dissociation of adsorbed H2O2 into 2 adsorbed OH on Rh(111) with 9.9 preadsorbed CO per nm², lateral cell area: 1.01 nm² | RPBE//rev-vdW-DF2 (remark: the clean surface's value is doubtful) | ΔE_TS relative to the clean surface (gas-phase reference for both) 0.63 eV
H transfer from adsorbed HCOOH to the surface, leaving adsorbed COOH, on Ir(211) already bearing 1.6 MeCp ligands per square nanometer, lateral cell area: 1.82 nm² | rev-vdW-DF2 (remark: this method missed its lab check on clean surfaces' barriers; the clean surface's cell may differ in width; the clean surface's value is doubtful) | ΔE_TS relative to the clean surface (gas-phase reference for both) 0.07 eV